When amorphous Hf74Al18La8 oxynitride with 25% N is calculated with r²SCAN+rVV10 (remark: a learned potential made the glass), the constant-volume specific heat (harmonic approximation, 500 K) is 0.338 J/(g K) and the constant-volume specific heat (harmonic approximation, 600 K) is 0.350 J/(g K).
We ran r²SCAN+rVV10 on amorphous Al2O3-SrO (molar ratio 90.5:9.5) (remark: a learned potential made the glass) and found that its constant-volume specific heat (harmonic approximation, 100 K) is 0.217 J/(g K), its constant-volume specific heat (harmonic approximation, 150 K) is 0.382 J/(g K), its constant-volume specific heat (harmonic approximation, 200 K) is 0.529 J/(g K), its constant-volume specific heat (harmonic approximation, 250 K) is 0.652 J/(g K), its constant-volume specific heat (harmonic approximation, 300 K) is 0.748 J/(g K) and its constant-volume specific heat (harmonic approximation, 400 K) is 0.881 J/(g K).